Computed values

TaP in No. 109 by r2SCAN+SOC (remark: doubtful: it includes the strain energy of another functional's geometry) → formation energy -1.02 eV per atom
Mg2Cd3Te5 in Imm2 by HSE06 hybrid DFT → formation energy -0.78 eV per atom
In12C2P3N in No. 1 by HSE06 hybrid DFT (remark: doubtful: it includes the strain energy of another functional's geometry) → formation energy 0.34 eV per atom
TaNbCSe2 in P3m1 by rev-vdW-DF2 → formation energy -0.85 eV per atom
Ca6GaAl in No. 139 by GGA-PBEsol → formation energy -0.17 eV per atom
MgPtPdGe in No. 216 by PET-OMAD-S (machine-learned potential) → formation energy -0.58 eV per atom
Zr2TiSe6 in P-31m, sheet, 1 layer by r2SCAN meta-GGA (remark: doubtful: it includes the strain energy of another functional's geometry) → formation energy -1.45 eV per atom
Ta2Pt4Ni3 in No. 12 by HSE06 hybrid DFT (remark: doubtful: it includes the strain energy of another functional's geometry) → formation energy -0.62 eV per atom
Y2AlCo2Ir in No. 12 by revTPSS (remark: doubtful: it includes the strain energy of another functional's geometry) → formation energy -0.47 eV per atom
InGa2TeSe2 in No. 8 by DFT-LDA (remark: doubtful: it includes the strain energy of another functional's geometry) → formation energy -0.44 eV per atom
K2In2I5Br in P1 by HSE06 hybrid DFT → formation energy -1.10 eV per atom
TaMo8 in No. 139 by r2SCAN meta-GGA → formation energy -0.06 eV per atom
KInS in No. 63 by PET-OMAD-S (machine-learned potential) → formation energy -0.78 eV per atom
Hf2Ta5NbC8 in No. 160 by r2SCAN meta-GGA → formation energy -0.86 eV per atom
TiRhSi in Pnma by r2SCAN meta-GGA → formation energy -1.03 eV per atom
Co3AgCu3 in No. 186 by GGA-PBEsol → formation energy 0.20 eV per atom
CsRbSnBr6 in No. 216 by DFT-LDA → formation energy -1.58 eV per atom
RbLiCdS2 in No. 12 by r2SCAN+D3(BJ)-ATM (remark: doubtful: it includes the strain energy of another functional's geometry) → formation energy -1.28 eV per atom
orthorhombic LuGaO3 by GGA-PBEsol → formation energy -2.77 eV per atom
NiMoO4 in Cmcm by optB88-vdW (remark: doubtful: it includes the strain energy of another functional's geometry) → formation energy -1.75 eV per atom [expt.: NiMoO4 (C2/m): formation enthalpy = -251.3 kcal/mol (298 K)]
Co2Ga2Ge in No. 164 by r2SCAN meta-GGA → formation energy -0.16 eV per atom
CsAgS3 in No. 15 by HSE06 hybrid DFT → formation energy -0.50 eV per atom
Co11Cu3 in No. 187 by MACE-MPA-0 (machine-learned potential) → formation energy 0.05 eV per atom
CsKIn3 in No. 139 by PET-OMat-S (machine-learned potential) → formation energy -0.13 eV per atom